Simulation summary

Li2BeI4 (I-4) | r2SCAN+rVV10 | bulk modulus: 17 GPa
Bi5Ru2O12 (C2/m) | r2SCAN meta-GGA | bulk modulus: 118 GPa
monazite-type calcium selenate | r2SCAN meta-GGA | bulk modulus: 70 GPa
BiGeTe3 (P-31m) | r2SCAN+D4 | bulk modulus: 22 GPa
MnFe6Ge6 (P6/mmm) | r2SCAN meta-GGA | bulk modulus: 125 GPa
ordered Sr0.8Ca0.2Cl2 (Immm) | r2SCAN+rVV10 | bulk modulus: 41 GPa
thallium hexachlorostannate (Tl2SnCl6) (Fm-3m) | r2SCAN+rVV10 | bulk modulus: 23 GPa
Sr4Zr3O10 (I4/mmm) | r2SCAN meta-GGA | bulk modulus: 147 GPa